r²SCAN+D3(BJ) gives Pt₂S₅TaTe in Cm, No. 8 an enthalpy of formation of -0.6 eV atom⁻¹.
SOGGA predicts that TiRh2Al3 in P4/mmm (remark: doubtful: it includes the strain energy of another functional's geometry) has an enthalpy of formation of -0.8 eV atom⁻¹.
rVV10 predicts that a sheet of Cu₂Sb₂Se₅ in C2/m, No. 12 (1-layer-thick film) has an enthalpy of formation of 0.0 eV atom⁻¹.
PET-MAD-S 1.6 (machine-learned potential) gives Rb4SeTe in R-3m an enthalpy of formation of -1.2 eV atom⁻¹.
PET-OMat-S (machine-learned potential) predicts that BaGa₆Mg₂ in Immm, No. 71 has an enthalpy of formation of -0.2 eV atom⁻¹.
MACE-MPA-0 (machine-learned potential) gives Cu₄GaPt in P-3m1, No. 164 an enthalpy of formation of -0.2 eV atom⁻¹.
r2SCAN meta-GGA predicts that AsLa₄N₃ in Pm-3m, No. 221 has an enthalpy of formation of -1.3 eV atom⁻¹.
HSE06 hybrid DFT predicts that Nb2RuCo3 in P63/mmc (remark: doubtful: it includes the strain energy of another functional's geometry) has an enthalpy of formation of -0.1 eV atom⁻¹.